Computed values

Calculations on SrCdB2O5 in C2/c, monoclinic with r2SCAN yield a magnetic moment of 0.00 μB per atom.
With HSE06, we obtain for LaYCu6Ga4Rh4O24 in P2/m, monoclinic a calculated Eg (with SOC) of 1.09 eV.
With HSE06, we obtain for Si9O2N6 in P21, monoclinic a calculated band gap of 2.20 eV.
With r2SCAN, we obtain for CaMgHf2O6 in Pmc21, orthorhombic a magnetic moment of 0.00 μB per atom.